Simulation summary

With r²SCAN+rVV10, we obtain for a surface Al atom (bonded to 5 O; 1.5 Å below the adsorbate-free surface's top heavy atom; one of 2 alike) beside reacted SiHCl3 (split into Cl2HSi (on Al and O) and Cl (on Al)) on bare α-Al2O3(0001) (coverage 0.73 per nm²) (remark: other products may be lower) a smallest bond length d(Al–O) of 1.78 Å and a maximum bond distance r_max(Al–O) of 1.89 Å.